DFT results

When the transition state of the gas-phase reaction MoOF4 + SiF(OH)(OSiH3)2 → Mo(OSiF(OSiH3)2)(OH)F4 (singlet path; second reactant: a molecular model of a silanol beside a fluoride; surface modeled: silica) is calculated with ωB97X-D3(BJ), the magnitude of the imaginary frequency is 1377 cm-1 and the total Hirshfeld charge on the first reactant's atoms is 0.07 e.

We ran r2SCAN-D4//ωB97X-D3(BJ) on the gas-phase ion-pair formation e⁻ + ZnH(OMe) → ZnH⁻ + OCH3⁺ (rearranged) + e⁻ (remark: not checked against measurements) and found that its thermochemical threshold energy at 0 K is 10.19 eV.

When the aqueous conversion of [LaF4(H2O)3]⁻ (distorted pentagonal bipyramidal, singlet) to [LaF4(H2O)2]⁻ (octahedral, singlet) (H₂O(l) used to balance the equation) is calculated with PBE0-D3(BJ)/SMD//B3LYP-D4 with no outer waters (remark: not checked against measurements), the standard Gibbs energy change at 25 °C is -8.6 kJ/mol.

We ran PBE0-D3(BJ) on the gas-phase reaction TeCl2 + NH3 → TeCl(NH2) + HCl (remark: not checked against measurements; the saddle lies below the separated products; the barrier from the reactants' complex may be much higher) and found that its activation enthalpy at 298 K (one step, from separated reactants) is 8.5 kJ/mol and its activation entropy at 298 K and 1 bar (one step, from separated reactants) is -151 J/(mol K).

When a 3-atom Pd cluster on bare monoclinic HfO2(-111) (unreacted with the surface) is calculated with rev-vdW-DF2 (remark: the same calculation in r2SCAN+rVV10 missed its lab check), the energy of the heaped or upright form less the flat-lying form is 0.09 eV.

We ran r2SCAN-D4//PBE0-D3(BJ) on the gas-phase reaction GaCl2(NHMe) → GaHCl2 + HN=CH2 (remark: not checked against measurements) and found that its activation enthalpy at 298 K (one step) is 169.5 kJ/mol.

When the reaction Ge2H6(g) → GeH3* + GeH3* (dissociative adsorption) at the two atoms of one dimer (bare Si and bare Si) on otherwise H-covered Si0.25Ge0.75(001)-2×1 (2.51 nm² cell) is calculated with rev-vdW-DF2//r2SCAN+rVV10 (remark: not checked against measurements; one random arrangement of the alloy), the adsorption energy before reaction (negative if bound) is -0.50 eV and the reaction energy (from the separated reactants to the product, at the best site found) is -2.36 eV.

When the gas-phase dissociative electron attachment e⁻ + PH2Et → PHEt⁻ + H is calculated with CCSD(T)//ωB97X-D3(BJ) (remark: not checked against measurements), the thermochemical threshold energy at 0 K is 2.44 eV.

When dissociative electron capture by gaseous WF5(NH2) to give WF4(NH2)⁻ and atomic fluorine is calculated with r2SCAN-D4//ωB97X-D3(BJ) (remark: not checked against measurements), the thermochemical threshold energy at 0 K is 3.56 eV.

We ran HSE06 on r2SCAN geometries on SiGe (F-43m) with Ga replacing 3.12% of the Si atoms (7.3×10²⁰ cm⁻³) (ordered-alloy model without spin-orbit coupling, periodic arrangement of neutral dopant atoms, undoped bulk r2SCAN cell dimensions) (remark: not checked against measurements) and found that its Fermi level below the valence band edge (undoped host with as many holes in jellium) is 0.295 eV.

When an In atom (bonded to 3 C) of gaseous triethylindium (InEt3) (free molecule) is calculated with r2SCAN+rVV10, the bond length In-C is 2.19 Å.

We ran LAK on V_O in a TiN(001)/a-HfO2/TiN(001) stack (site in the amorphous HfO2 film with 2 Hf bonds, 4.3 Å from the electrode's outermost plane at interface 1, 8.6×10¹³ cm⁻²) (remark: one site in one model; only metastable here; not checked against measurements) and found that its formation energy at the electrode's Fermi level (against O2 molecules) is 6.46 eV, its scavenging energy to move this site's O into the electrode (negative if favourable) (between the electrode's inner atoms) is 8.36 eV, its scavenging energy to move this site's O into the electrode (negative if favourable) (in a vacancy of N that the electrode already has) is 1.94 eV and its energy to move this site's O to the nearer interface (negative if favourable) is 2.22 eV.

When Ti on an outer site of S in free-standing monolayer TiS3 is calculated with r2SCAN+rVV10 with spin–orbit coupling (remark: depends on the cell's size; such values missed their lab check), the transition level above valence band (0/-1) is 0.68 eV, the transition level below conduction band (0/-1) is -0.16 eV and the transition level relative to the vacuum level (0/-1) is -4.90 eV.

We ran PBEsol ΔSCF on r2SCAN+rVV10 geometries on an N atom (in C8H26N4Zr; bonded to H, 2 C and Zr; donating an H bond to O; one of 2 alike) of reacted Zr(NMe2)4 (turned into C8H26N4Zr (with H2 from the slab, on O)) on amorphous SiO2 with 4.1 OH groups/nm² (at a coverage of 0.69/nm²) (remark: not checked against measurements; one small patch, and a learned potential made the glass; the surface is metastable, as it has a lower form; other products may be lower) and found that its core-level N 1s binding-energy shift (relative to N bonded to 2 C and Zr in gaseous Zr(NMe2)4) is 2.36 eV.

We ran ωB97M-V/SMD//B3LYP-D4 with 12 explicit outer waters plus a DLPNO-CCSD(T) correction found without them on the aqueous equilibrium [Ga(H2O)6]³⁺ + C3H2O4²⁻ ⇌ [Ga(C3H2O4)(H2O)4]⁺ + 2 H2O (ligand, in any protonation state: malonate) (remark: the same calculation in ωB97M-V/SMD missed its lab check; the method's mean absolute error on like measurements is 2.3 log units) and found that its log10 of the binding constant at 25 °C is 13.9.

We ran PBE0-D3(BJ)//ωB97X-D3(BJ) on gaseous Fe(allyl)⁻ (quintet, anion of: (allyl)iron) (remark: the triplet is spin-contaminated, so the true gap may differ much) and found that its electronic energy of the triplet relative to the quintet is 0.41 eV.

When MoO2I2 on O/Mo(110) at an O precoverage of 10.7 atoms/nm² (A = 1.12 nm²) is calculated with rev-vdW-DF2 (remark: the layer rearranges into a higher form than its reference, and a lower one may exist; it may split as it lands; the layer has a lower arrangement that the search missed), the net Bader charge on the adsorbate is -1.47 e, the work function change on adsorption is -0.11 eV and the highest harmonic wavenumber of the adsorbate is 532 cm-1.

When Al–Ce co-doped polar o-phase ZrO2 (Pca2_1) with Al on 6.25% and Ce on 3.12% of cation sites, compensated by vacancies on 1.56% of O sites (0 GPa, one Zr29Al2CeO63 quasirandom supercell, lowest of the unconstrained ferroelectric switching paths found, 32 formula units) is calculated with DFT (LDA) (remark: not checked against measurements), the switching barrier is 18.5 meV per formula unit.

We ran DFT-PBEsol on C14 HfAl2 [P63/mmc] (r2SCAN structure) and found that its product ρλ of resistivity and mean free path (constant mean free path, along a) is 36.0 ×10⁻¹⁶ Ω m², its product ρλ of resistivity and mean free path (constant mean free path, along c) is 39.4 ×10⁻¹⁶ Ω m² and its product ρλ of resistivity and mean free path (constant mean free path, from the conductivity's mean over directions) is 37.0 ×10⁻¹⁶ Ω m².

We ran r2SCAN-D4//ωB97X-D3(BJ) on the gas-phase dissociative electron attachment e⁻ + MgH(OiPr) → MgH⁻ + OiPr (remark: not checked against measurements) and found that its thermochemical threshold energy at 0 K is 3.23 eV.

When P on Al's site in α-Al2O3 [R-3c] (charge -1, spin 1/2, about C3 symmetry, nucleus: Al with 6 O at 1.85 to 1.99 Å, 4.62 Å from the atom with the most spin, mean of 3 alike) is calculated with DFT-HSE06 (remark: the isotropic part lacks core polarization), the principal ²⁷Al hyperfine value (smallest in size) is 1.74 MHz, the principal ²⁷Al hyperfine value (middle in size) is 1.85 MHz and the principal ²⁷Al hyperfine value (largest in size) is 2.88 MHz.

When aluminum-doped ZrO2 in the polar Pca2_1 phase, Al on 6.25% of cation sites with compensating V_O on 1.56% of O sites ((001)-oriented film at -3% biaxial strain, single Zr30Al2O63 special quasirandom structure) is calculated with DFT-PBEsol (remark: not checked against measurements), the lattice constant a is 5.083 Å, the lattice constant b is 4.882 Å and the lattice constant c is 5.158 Å.

We ran DFT-HSE06 on Li on the Si site in 4H-carborundum [#186] (Wyckoff 2a site, 4-fold coordinated by C, mean neighbour distance 1.88 Å) (remark: a charge may not be stable) and found that its zero phonon line (electron capture at charge -1) is 1.64 eV, its relaxation energy (electron capture at charge -1) is 0.33 eV, its mean phonon energy (electron capture at charge -1) is 68 meV, its lower bound on the Huang Rhys factor (electron capture at charge -1) is 4.9, its classical barrier to nonradiative capture (electron capture at charge -1) is 1.31 eV and its emission peak if radiative (electron capture at charge -1) is 1.31 eV.

When the reaction SiCl2SiCl3* → SiCl3* + SiCl2* on Si-terminated tetragonal MoSi2(112) precovered with 3.2 CH per nm² (A = 1.24 nm²) is calculated with harmonic transition-state theory on rev-vdW-DF2 (remark: this method missed its lab check on clean surfaces' barriers; the surface itself rearranges; the barrier may be too high, as the path starts above the reactants' lowest state), the log10 of the backward rate constant in s⁻¹ (300 °C, per site at unit coverages) is -1.5.